Simulation summary

a-HfO₂ with OH at 6.7 per nm², then fluorine-substituted (F for OH, 6.7 per nm²), recoil ejection of HfF4 from the surface, outward-normal kick to the whole HfF₄ group incl. shared ligands, 2 Hf-O and 3 F-Hf bonds to the surface, Hf 1.90 Å below the highest atom, 1.19 nm² cell, 0 K by r²SCAN molecular dynamics (remark: not checked against measurements; may be off, as the trajectory didn't conserve energy well; a learned potential made the glass; the threshold for a recoil of one of its atoms alone could be quite different) => recoil energy threshold 11.5 eV, threshold recoil energy normalized to the frozen-atom removal energy 0.89
Ru [#225], under hydrostatic tension by r²SCAN (remark: run without spin, though a magnetic state lies lower at the highest stress; past the first instability in r2SCAN) => effective elastic constant of the slowest sound wave at a mean linear strain of 4% 93.2 GPa, effective elastic constant of the slowest sound wave at a mean linear strain of 8% 69.0 GPa, effective elastic constant of the slowest sound wave at a mean linear strain of 12% 51.0 GPa
the reaction Ni(CH3CH(CH3)NC(CH3)NC(CH3)CH3)(iPr-amd)* → Ni(iPr-amd)* + CH3CH(CH3)NC(CH3)NC(CH3)CH3* on Al-terminated NiAl(100), iPr-amd: N,N'-diisopropylacetamidinate by r²SCAN+rVV10//rev-vdW-DF2 (remark: this method puts whole depositions too far uphill) => reaction energy with each species adsorbed separately -1.38 eV
amorphous In-Ga oxide (In:Ga = 1:5), O atom (bonded to 1 In and 1 Ga; to 1 In and 2 Ga without the defect; 2.45 Å from the defect) at an O vacancy with two H 4.2 and 7.2 Å away (charge +2; as one H on metal and a hydroxyl; the missing O was bonded to 3 Ga; the metals nearest to the vacant site are Ga at 1.9 Å, Ga at 2.2 Å, Ga at 2.3 Å, Ga at 3.0 Å and Ga at 3.0 Å) by r²SCAN (remark: not checked against measurements; a learned potential made the glass; without the cell's charged background, about 0.2 eV higher per unit of positive charge; with the core hole its sign may differ) => O 1s XPS binding energy shift (initial-state approximation) referenced to the mean of all O sites in the defect-free film -0.30 eV, initial-state O 1s core-level binding energy shift relative to the same atom in the defect-free structure 0.17 eV
Al(CH3)2 adsorbed on Al-terminated γ-TiAl(110) precovered with 4.4 N(CH3)2 per nm², cell cross-section 1.37 nm^2 by optB88-vdW//rev-vdW-DF2 (remark: the same calculation in rev-vdW-DF2 missed its lab check on clean surfaces; the layer rearranges into a higher form than its reference, and a lower one may exist) => formation energy (reference species: Al(s), CH₄(g), H₂(g)) 0.64 eV
amorphous indium gallium oxide with an atomic In:Ga ratio of 1:1, O atom (bonded to 3 In; 3.95 Å from the defect) at an O vacancy holding one H (charge -1; as H on metal; the missing O was bonded to 4 In; nearest metals In at 2.0 Å, In at 2.1 Å, In at 2.3 Å, In at 2.4 Å and In at 3.8 Å) by r²SCAN (remark: not checked against measurements; a learned potential made the glass; it may ionize in a larger cell; metals trap two of the electrons, and in HSE06 such forms are almost never as stable as charge +1; without the cell's charged background, about 0.2 eV higher per unit of positive charge; with the core hole its sign may differ) => O 1s XPS binding energy shift (initial-state approximation) referenced to the mean of all O sites in the defect-free film -0.35 eV, initial-state O 1s core-level binding energy shift relative to the same atom in the defect-free structure -0.10 eV
reaction Si2H6* → 2 SiH3* on Ni-terminated δ-Ni2Si(100) (axes b < a < c) precovered with 2.9 CH2CHCH2 per nm², cell cross-section 1.05 nm^2 by harmonic transition-state theory on r²SCAN+rVV10//rev-vdW-DF2 (remark: the same calculation in rev-vdW-DF2 missed its lab check on clean surfaces' barriers; the layer rearranges into a higher form than its reference, and a lower one may exist; only an estimate, as no saddle converged) => log10 of the reverse rate constant in s⁻¹ at 300 °C, per site at unit coverages 2.6, log10 of the reactive sticking probability at 300 °C, assuming no blocking by the layer 0.0
an extra Ar atom in amorphous Ti35Al15N50, in one cell, at the most stable site, with nearby atoms N 2.80, Al 2.87, N 3.03, N 3.04, Al 3.06, N 3.09, Al 3.11, Ti 3.14, N 3.15, N 3.17, Ti 3.32, Ti 3.43, Ti 3.74, Ti 4.02 Å away, without zero-point energy by PBEsol on rescaled r²SCAN geometries (remark: not checked against measurements; a site's energy may be too low, if the glass itself settled; a cell of the glass isn't fully settled; a most stable site has a host atom moved to another place, and a lower one may have been missed; a learned potential made the glass) => solution energy at the most stable site per atom, from Ar gas 0.93 eV
amorphous Ga-Zn oxide (Ga:Zn = 1:1), Ga atom (with a share of the trapped electrons; neighbours O at 1.83, 1.90 and 1.91 Å; nearest metal Ga at 2.43 Å; 1.72 Å from the defect) at an O vacancy (charge 0; the missing O was bonded to 2 Ga and 1 Zn; nearest metals Ga at 1.2 Å, Ga at 1.7 Å, Zn at 2.7 Å, Ga at 3.1 Å and Zn at 3.3 Å) by r²SCAN (remark: a learned potential made the glass) => increase in s-electron count within the atomic sphere relative to the same atom without the defect 0.07
Co(0001) (clean surface), Cl atom (in AlCl2; bonded to Al) of the adsorbed product of the step AlCl3 → AlCl2* + Cl*, at a coverage of 1.19/nm² by r²SCAN+rVV10 (remark: the product may have lower forms) => bond length d(Cl-Al) 2.09 Å, z coordinate relative to the highest non-hydrogen atom of the slab without adsorbate 4.0 Å
amorphous indium zinc oxide with an atomic In:Zn ratio of 1:2, O atom (bonded to 1 In and 3 Zn; 3.05 Å from the defect) at two interstitial H from a split H2 (charge 0; as one H on metal and a hydroxyl; the metals nearest to either H are Zn at 1.6 Å, Zn at 2.4 Å, Zn at 2.4 Å, Zn at 2.5 Å and In at 2.6 Å) by LAK on r²SCAN geometries (remark: such values missed their lab check; a learned potential made the glass) => ¹⁷O quadrupolar coupling constant C_Q 2.59 MHz
interstitial O near the interface of amorphous Al2O3 on amorphous InGaZn4O7, 0.1 Å into the amorphous Al2O3 from interface 1, bonded to 2 O at charge +2, bonded to 2 Al + 3 Zn at charge -2 by HISS (remark: one site in one model; a metastable level in HSE06; its depth differs with its charge; the same calculation in HSE06 missed its lab check) => thermodynamic charge-state transition energy (+2/+1) measured from the valence band top of amorphous InGaZn₄O₇ 1.13 eV
monoclinic HfO2(001) on amorphous SiO2, O atom (bonded to 4 Hf at 2.17 to 2.22 Å; 3.2 Å from the defect's centre; 2.6 Å into the monoclinic HfO2 from the interface) at an O vacancy (charge +1; spin moment 1 μB; 0.8 Å into the monoclinic HfO2 from the interface) in a stack by PBEsol ΔSCF on HSE06 geometries (remark: atoms' shifts narrowly missed their lab check; one small model of the interface) => initial-state contribution to the O 1s core-level shift relative to the average line inside defect-free monoclinic HfO₂ 0.37 eV, O 1s ΔBE, final-state part (ref. mean line inside defect-free m-HfO₂) 0.00 eV
ZnSe, Hᵢ, charge -1, C2v symmetry, local vibrational mode: the 2nd highest of 3 by r²SCAN (remark: the structure may be metastable in r2SCAN) => harmonic vibrational wavenumber 1096 cm^-1, vibrational wavenumber in the harmonic approximation using a cell with 64 sites and a single k point 1079 cm^-1, harmonic vibrational frequency of the deuterated defect (H → D) 780 cm^-1
a-Si₃N₄ surface at coverages of 4.3 nm⁻² for NH₂ and 4.3 nm⁻² for NH, etch step (*N)Si(OH)3 + H2O(g) + H2O(g) → *NH + H2O(g) + Si(OH)4(g) (H2O breaking the last Si-N back bond, with a second H2O as the proton's relay; once the site has reacted with 2 H2O), surface Si with pre-reaction bonds to O of 1.62, 1.64 and 1.64 Å and to N of 1.75 Å, of which the 1.75 Å one breaks, lateral cell area 1.16 nm² by RPBE//r²SCAN+rVV10 (remark: not checked against measurements; its edge-sharing tetrahedra may be unusually reactive; one patch of a glass that a learned potential made; one site of one small amorphous model; the surface is metastable, as it has a lower form) => reaction energy from separated reactants to separated products -0.84 eV, energy of the adsorbed products relative to the separated reactants -1.14 eV, desorption energy E_des of both gas-phase products 0.30 eV
(111)-oriented germanium in which every top surface atom carries one H atom, etch step (*Ge)3GeH + I(g) → (*Ge)3Ge• + HI(g) (I• taking H), supercell cross-section 1.25 nm² by HSE06-D3(BJ)//r²SCAN+rVV10 (remark: not checked against measurements; its electronic state is in doubt; without the halogen atom's spin-orbit coupling) => pre-reaction adsorption energy (negative = favorable) -0.71 eV